Calculated properties

At the DFT (r2SCAN) level, BaSrIr2 [Amm2] shows a colour parameter L* of 70, a CIELAB red-green coordinate a* of -1, a colour coordinate b* of 0.00 and a CIELAB chroma of 1.